At the r2SCAN+U+rVV10 shifted to the HSE06 gap level, TlCoCl4 (space group P-1) shows a refractive index at long wavelengths of 2.09, an electronic permittivity of 4.36, a refractive index at 589 nm of 2.36, a birefringence at long wavelengths of 0.169, a birefringence at 589 nm of 0.392 and an onset of direct absorption at 1 per μm of 1.86 eV.